Calculated properties

uranic oxide (P2/m) was studied in r2SCAN+rVV10, where its net moment equals 0.00 μB per atom.

Li4AuAs2 (C2/m) was studied in DFT-r2SCAN, where its net moment equals 0.00 μB per atom.

Zr6RuSn2 (P-3m1) was studied in DFT-r2SCAN, where its net moment equals 0.00 μB per atom.

Within r2SCAN+U, cobalt(II) pyroarsenate (Amm2) is found to have a net moment of 0.00 μB per atom.